First-principles data

Calculations on a neutral P-on-B antisite (P_B) (site 3 of 3) in Ga2Al2B3P7 (Cm, #8) (42-atom host supercell, chemical potentials taken from the elemental phases) with r²SCAN yield a formation energy E_f of 1.24 eV.